Simulation summary

hexagonal YVB4(10-13) slab [P6/mmm] by r2SCAN => E_surf 2.50 J m⁻²
yttrium orthoaluminate perovskite(100) slab by r2SCAN => E_surf 1.68 J m⁻²
CsRb2Hf3Ge3TaO16 [Cm], (001) surface by r2SCAN (remark: may be polar) => E_surf 0.97 J m⁻²
InNbBr6 [P312], (2-1-12) surface by r2SCAN+rVV10 => E_surf 0.17 J m⁻²
orthorhombic MgAl3GeN5(010) slab [Pmn21] by r2SCAN => E_surf 2.00 J m⁻²
monoclinic calcium tungstate(001) slab [C2/m] by r2SCAN => E_surf 0.40 J m⁻²
hexagonal MgCu2Sn(21-30) slab [P63/mmc] by r2SCAN => E_surf 0.82 J m⁻²
orthorhombic Pb2Se5(301) slab [P21212] by r2SCAN+rVV10 => E_surf 0.40 J m⁻²
tetragonal K2MgTiSi2(001) slab [P-4m2] by r2SCAN => E_surf 0.14 J m⁻²
monoclinic Mo3Sb2Te3(40-1) slab [C2/m] by r2SCAN+rVV10 => E_surf 0.27 J m⁻²
KMgPO4 [P63], (0001) surface by PBEsol (remark: may be polar) => E_surf 0.60 J m⁻²
orthorhombic trifluorosulfonium tetrafluoroborate(110) slab [Pnma] by r2SCAN+rVV10 (remark: perhaps lowered by a distortion) => E_surf 0.06 J m⁻²
Mg3H4O [P3m1], (0001) surface, another cut by r2SCAN => E_surf 0.04 J m⁻²
orthorhombic indium nitride(110) slab [Pbam] by r2SCAN => E_surf 1.47 J m⁻²
tetragonal Ni17BeGe6(100) slab [P4/nmm], treated as non-magnetic by r2SCAN => E_surf 2.29 J m⁻²
WO3 [P2/c], (011) surface by r2SCAN => E_surf 0.47 J m⁻²
monoclinic Ba2YAg5S6(31-1) slab [C2/m] by r2SCAN => E_surf 0.44 J m⁻²
orthorhombic Rb2Sn2O3(001) slab [Pmmn] by r2SCAN => E_surf 0.16 J m⁻²
cubic Ta7CrFe8Sb8(331) slab [F-43m] by r2SCAN => E_surf 2.00 J m⁻²
Hf2TaPt6 [Cmcm], (110) surface by r2SCAN => E_surf 1.92 J m⁻²
orthorhombic Pt2TiO6(110) slab [Pnn2] by r2SCAN => E_surf 1.69 J m⁻²
Ti3P-type Ta3Ge(110) slab by PBEsol => E_surf 2.17 J m⁻²
hexagonal BaZn5(11-20) slab [P6/mmm] by r2SCAN => E_surf 0.62 J m⁻²
cubic AlSi7C8(331) slab [F-43m] by r2SCAN => E_surf 2.90 J m⁻²